DFT results

According to PBE, GeAl2HfO6 in P4/mmm has a hole effective mass (harmonic mean over directions) of 2.215 m_e, a Voigt–Reuss–Hill shear modulus of 117.7 GPa, a Hill Young's modulus EH of 295.3 GPa, a second-order elastic constant C11 of 366.8 GPa and a second-order elastic constant C12 of 128.7 GPa.

At the optB86b-vdW level, WMoS2Se2 in P3m1 (+0.75% biaxial strain in the (0001) plane) shows a hole effective mass (harmonic mean over directions) of 0.756 m_e.

According to r2SCAN, CdK₄P₂ in R3̄m (+1.6% [112̄0] uniaxial strain) (remark: doubtful) has a hole effective mass (harmonic mean over directions) of 2.316 m_e.

According to PBE, KNa₂S₃ in Amm2 (+1.5% [100] uniaxial strain) has a hole effective mass (harmonic mean over directions) of 1.411 m_e, an E(ε) − E(0) of 0.466 meV per atom and a σ_uniaxial (tensile > 0) of 0.491 GPa.